Computed values

Compound	Symmetry	Functional	r2SCAN electronic dielectric constant	measured
AlCuHg₂S₄	I-4	DFT-r2SCAN	8.45	-
potassium trivanadate (KV₃O₈)	P2₁/m	DFT-r2SCAN	4.22	-
Ag₂CdSeSiTe₃	Cm	DFT-r2SCAN	8.82	-
Ag2S	Cmcm	DFT-r2SCAN	8.27	-
alpha-PbO2-type titanium dioxide	-	DFT-r2SCAN	6.69	TiO2 (rutile, P42/mnm): electronic permittivity 7.37 (weighted mean over directions)
Ag₂O₆TeZr	R-3	DFT-r2SCAN	4.78	-
barium holmium tantalate (Ba₂HoTaO₆)	Fm-3m	DFT-r2SCAN	4.27	-
Ag2BeGeSe4	I-4	DFT-r2SCAN	8.04	-